DFT results

| Crystal | Space group | System | Theory | Remark | Result |
|---|---|---|---|---|---|
| MnCo | Pmma | +0.5% biaxial strain in the (001) plane | HSEsol | - | density of states within about 0.2 eV of the Fermi energy 0.420 states/eV per atom; average Fermi velocity 5.792 10⁵ m/s; strain-induced change in total energy 1.125 meV per atom; mean biaxial stress (tension positive) 3.631 GPa |
| Ba2Cu3AgO4 | C2/m | -2% uniaxial strain along [010] | GGA-PBEsol | without LO-TO splitting | highest phonon wavenumber at q = 0 (without LO–TO splitting) 616 cm-1 |
| yttrium(III) selenide (Y2Se3) | R-3c, No. 167 | lattice fixed to that of La2Se3 | B3PW91 | - | calculated minimum direct band gap 3.449 eV |
| Au8MnCu3 | C2/m, No. 12 | - | HSE06 hybrid DFT | - | calculated bandgap energy 0.00 eV |